DFT results

La2MgN in R3m by r2SCAN+rVV10 => principal component of the electric field gradient at the magnesium site -1.04 ×10²¹ V/m², unsigned quadrupole coupling constant (QCC) of Mg 5.02 MHz, highest Mg NQR frequency 1.51 MHz, principal component of the electric field gradient at the nitrogen site 0.27 ×10²¹ V/m², unsigned quadrupole coupling constant (QCC) of N 0.131 MHz, highest N NQR frequency 0.098 MHz